- Zn2Mg3O5 (#166), Sb_Mg defect (site 2 of 2), 1 in 12: DFT (r2SCAN) (remark: doubtful: it includes the strain energy of another functional's geometry) substitutional energy 8.68 eV